Simulation summary

| crystal | space group | system | functional | remark | result |
|---|---|---|---|---|---|
| single gas-phase pair of neutral H and W atoms | - | lowest-energy state found, with respect to the isolated atoms | scalar-relativistic PBE0 | not checked against measurements | interaction energy (0.3 Å apart) 498.1 eV; interaction energy (0.35 Å apart) 342.1 eV; interaction energy (0.4 Å apart) 243.1 eV |
| short-circuited Ru(0001)/ZrO$_2$(111)/Ru(0001) capacitor with a polar Pca2_1 film | - | film thickness: 4 cation planes, electrodes: hcp Ru strained to the film, interfaces: abrupt, single domain, P reference: cubic fluorite | r2SCAN+rVV10 | not checked against measurements; rough, as the film has no bulk-like middle | out-of-plane zero-field polarization of the structure in the film's middle (counted from cubic fluorite) 37.6 μC/cm²; out-of-plane strain in the film's middle (relative to the bulk at the same in-plane lattice) 0.1 % |
| the reaction NbI3* → NbI2* + I* on Si-terminated NbSi2(10-12) | - | - | rev-vdW-DF2 | this method puts whole depositions too far uphill; the surface itself rearranges | reaction energy (each species adsorbed separately) -0.28 eV |
| SiO$_2$ (amorphous, 4.1 surface OH per nm²) | - | C atom (in a molecule with no bond to the surface; bonded to H, O and C) of intact adsorbed butanal, θ = 0.69 nm⁻² | PBEsol ΔSCF on r2SCAN+rVV10 geometries | not checked against measurements; one small patch, and a learned potential made the glass; the surface is metastable, as it has a lower form; at best metastable, as a reacted form is lower; less sure, as electrons probably drifted into a level that the hole pulls down | core-level C 1s binding-energy shift (relative to C bonded to H, O and C in gaseous butanal) 0.13 eV |
| bare a-InGaZnO$_4$ surface | - | Cl atom (bonded to Si) of intact adsorbed SiH2Cl2, θ = 0.86 nm⁻² | r2SCAN+rVV10 | one small patch, and a learned potential made the glass; at best metastable, as a reacted form is lower | bond length Cl-Si 2.06 Å; height above the adsorbate-free surface's top heavy atom 0.9 Å |
| CO adsorbed on Si-terminated TaSi2(10-12) | - | - | detailed balance with unit sticking on rev-vdW-DF2 | this method missed its lab check on binding energies | log10 of the desorption rate constant in s⁻¹ (200 °C) 1.2; log10 of the desorption rate constant in s⁻¹ (300 °C) 3.7; log10 of the desorption rate constant in s⁻¹ (400 °C) 5.4 |
| bare, unpassivated NiSi(010) (space group No. 62, Pnma setting, b shortest) | - | C atom (bonded to 2 C and F; one of 2 alike) of intact adsorbed hexafluorobutadiene, θ = 0.89 nm⁻² | RPBE ΔSCF on r2SCAN+rVV10 geometries | its lab check passed, but had no case like this; the thin slab distorts; the surface is metastable, as it has a lower form; at best metastable, as a reacted form is lower | core-level C 1s binding energy (from the Fermi level, calibrated to one measured line) 286.36 eV |
| beta-Ga$_2$O$_3$ | C2/m, no. 12 | substitutional Se impurity at the O site, O site (CN = 3, two octahedral Ga neighbors), charge state 0, defect density 1e20 cm^-3, mean over crystal directions | HSE06 (partly with r2SCAN force constants) + T-matrix and Boltzmann transport | the same calculation in r2SCAN missed its lab check | lattice thermal conductivity at 200 K 22.3 W/(m K); lattice thermal conductivity at 400 K 10.6 W/(m K); lattice thermal conductivity at 600 K 7.10 W/(m K) |
| the gas-phase reaction ZrCp2Cl2 + HF → ZrCpFCl2 + CpH | - | - | r2SCAN-D4//PBE0-D3(BJ) | not checked against measurements; the barrier from the reactants' complex may be much higher | activation enthalpy at 298 K (one step, from separated reactants) 61.3 kJ/mol |
| amorphous Ga-Zn-O with Ga:Zn = 1:5 | - | O atom (neighbours Ga at 1.88 Å (which has 4 O), Zn at 1.98 Å (4 O), Zn at 2.01 Å (5 O); 2.98 Å from the defect) at an O vacancy holding one H (charge +1; as H on metal; the missing O was bonded to 2 Ga and 1 Zn; nearest metals Ga at 1.7 Å, Zn at 1.8 Å, Ga at 3.0 Å, Zn at 3.5 Å and Zn at 3.5 Å) | HSE06 on r2SCAN geometries | such values missed their lab check; a learned potential made the glass; includes a lasting rearrangement of the glass | quadrupole coupling C_Q of ¹⁷O 5.45 MHz; field-gradient asymmetry η 0.34 |
| CuAu-ordered Ga$_{0.5}$Al$_{0.5}$As | P$\bar{4}$m2, no. 115 | substitutional Cl impurity at the As site, ordered alloy, under the most favorable growth conditions for the defect, Δμ_Cl = -2.26 eV and Δμ_As = -0.9 eV relative to the elemental phases | r2SCAN with HSE06 band edges | not checked against measurements | formation energy with Fermi level at valence band top (charge +2) 0.34 eV; formation energy with Fermi level at valence band top (charge 0) 2.81 eV; formation energy with Fermi level at valence band top (charge -1) 4.64 eV; formation energy with Fermi level at valence band top (charge -2) 6.68 eV; formation energy with Fermi level in mid gap 2.19 eV |
| BH + OH dissociation channel of the isolated BH(OH) molecule | - | - | B2GP-PLYP-D3(BJ)//ωB97X-D3(BJ) | not checked against measurements | bond dissociation energy at 0 K 5.67 eV |
| perovskite SrHfO3 with 2 Al for Hf and 1 O vacancy in 8 formula units | - | lowest arrangement found, stress-free, space group Amm2, pseudocubic axes a ≤ b ≤ c, single domain at 0 K and fixed strain | r2SCAN+rVV10 with PBEsol's Born charges and ε∞ | this method missed its lab check | mean static permittivity 24.9; static permittivity along a 23.5; static permittivity along b 23.5; static permittivity along c 27.6 |
| β-Si$_3$N$_4$ (0001) surface without adsorbates | - | surface Si atom (bonded to 3 N, and to Cl of the adsorbate; 0.3 Å below the adsorbate-free surface's top heavy atom) beside reacted BCl3 (split into BCl2 (on N and Si) and Cl (on Si)), θ = 0.67 nm⁻² | r2SCAN ΔSCF on r2SCAN+rVV10 geometries | its lab check passed, but had no case like this; the surface is metastable, as it has a lower form; other products may be lower | core-level Si 2p3/2 binding energy (from the vacuum level of the adsorbate-free surface, calibrated to one measured line) 107.30 eV; core-level Si 2p3/2 binding-energy shift (relative to the substrate's own line) 0.50 eV; initial-state part of the Si 2p3/2 shift (relative to the substrate's own line) 0.54 eV; final-state (screening) part of the Si 2p3/2 shift (relative to the substrate's own line) -0.04 eV |
| the aqueous conversion of [Ge(C2H2O3)(OH)2(H2O)] (trigonal bipyramidal, singlet, ligand bound by 1 alcohol O and 1 carboxyl O) to [Ge(C2H3O3)(OH)3] (trigonal bipyramidal, singlet, ligand bound by 1 alcohol O and 1 carboxyl O, protonated at carboxyl O) | - | balanced by liquid water; ligand, in any protonation state: glycolate | ωB97M-V/SMD//B3LYP-D4 with 12 explicit outer waters and a learned potential's vibrations | not checked against measurements; unsure by about 10 kJ/mol | standard Gibbs energy change at 25 °C 23.0 kJ/mol |
| polar orthorhombic (Pca21) Hf0.5Zr0.5O2 with Mg on 3.12% of the cation sites and compensating vacancies on 1.56% of the O sites | - | clamped to the polar phase's (111) plane at -3% biaxial strain, in its own lowest orientation, one quasi-random Zr16Hf15MgO63 cell | r2SCAN+rVV10 | not checked against measurements | energy relative to the polar Pca21 film 0.0 meV per formula unit |
| gaseous butanol (BuOH) | - | C atom (bonded to 2 H, O and C), single molecule in vacuum | HSE06 ΔSCF on r2SCAN+rVV10 geometries | - | core-level C 1s binding energy (from the vacuum level, calibrated to one measured line) 292.13 eV; core-level C 1s binding-energy shift (relative to C bonded to 4 H in gaseous CH4) 1.29 eV |
| Si(111), with one H on each top Si atom | - | band of the antisymmetric C-H stretch of CH3 bonded to Si (6 modes per cell) at the reacting site after the step Si-H* + SiMe3(NMe2) → Si-SiMe3* + HNMe2, 1.2 nm² cell | r2SCAN+rVV10 | the product may have lower forms | mean length of the stretching bonds 1.093 Å; Cartesian force constant between the bond's two atoms (along the bond) 30.3 eV/Å² |
| Cu2O | Pn-3m | interstitial H next to interstitial H, charge 0, C1 symmetry, local vibrational mode: the highest of 6 found about its light atoms, mainly a stretch of O-H | r²SCAN | the structure may be metastable in r2SCAN; the defect has a further local mode, which wasn't calculated; the neighbours' giving way would lower it by roughly 1% | anharmonic fundamental wavenumber (along this mode alone) 3095 cm-1; anharmonic first-overtone wavenumber 5880 cm-1; anharmonic fundamental wavenumber (with D in place of H) 2311 cm-1; anharmonic H/D wavenumber ratio 1.339; anharmonic change of the wavenumber (from the harmonic one) -8.2 % |
| NiSi$_2$ thermal ALD with alternating Ni(CO)$_4$ and SiH$_2$Cl$_2$ pulses, Ni(CO)$_4$ first, on Si-terminated NiSi$_2$(111) | - | doses: 10 Pa for 2 s then 100 Pa for 10 s, with 5 s purges | a mean-field microkinetic model on optB88-vdW//rev-vdW-DF2 (worse than guessing on published processes) | this model missed its lab check; growth from the precursor alone may be false; the model has no sink for the precursor's carbon, so any that stays limits growth; saturation is unsure, as dense layers rebuild the surface; no growth of NiSi2; that may be false, as this functional puts deposition too far uphill; not yet steady | net Ni growth per cycle (200 °C) 0.13 atoms/nm²; net Si growth per cycle (200 °C) 0.00 atoms/nm² |
| HCOO* → CO$_2$* + H* on Ir(111) precovered with 13.6 F/nm² | - | in-plane cell area 1.03 nm² | r2SCAN+rVV10//rev-vdW-DF2 | the same calculation in rev-vdW-DF2 missed its lab check on clean surfaces' barriers; the barrier may be too high, as the path starts above the reactants' lowest state; the saddle is mainly another motion than the bond's breaking | activation barrier from the adsorbed reactant 2.33 eV; reverse activation barrier from the separately adsorbed products 1.98 eV |
| amorphous HfO2 with 6.7 OH per nm² | - | tetrakis(dimethylamido)hafnium adsorbed on a full inhibitor layer of acetic acid (bound by AcOH + OH* → C2H3O2* + H2O; 6.7 per nm²), 1.19 nm² cell | transition-state theory on optB88-vdW//r2SCAN+rVV10 | not checked against measurements; one patch of a glass that a learned potential made; with estimated vibrations | log10 of the rate constant of molecular desorption in s⁻¹ (150 °C) 12.9 |
| amorphous MoO$_3$ with 4.1 OH/nm² (model of the native oxide on Mo) | - | reaction O-H* + Hf(MeCp)2Me(OMe) → O-Hf(MeCp)2Me* + MeOH (Hf(MeCp)2Me(OMe) = methoxo(methyl)bis(methylcyclopentadienyl)hafnium), A = 1.46 nm² per cell | r2SCAN+rVV10 | not checked against measurements; one patch of a glass that a learned potential made | reaction energy (from the separated reactants to the separated products) -1.11 eV |
| HfO$_2$ on Al$_2$O$_3$ (both amorphous) | - | O atom (bonded to 2 Hf at 2.01 to 2.12 Å and 1 Al at 2.04 Å; 2.3 Å from the defect's centre; 1.0 Å into the amorphous HfO2 from the interface) at an O vacancy (charge 0; 1.0 Å into the amorphous Al2O3 from the interface) in a stack | HSE06 | one small model of the interface | intrinsic-atomic-orbital (IAO) charge of O (ground state) -0.81 e |